Calculated properties

formula & space group & case & functional & surface energy per unit area [J m-2] \\
\hline
Hf4AgIn & C2/m, No. 12 & (100) surface, t_film = 11.6 Å & PET-OMAD-S (machine-learned potential) & 2.43 \\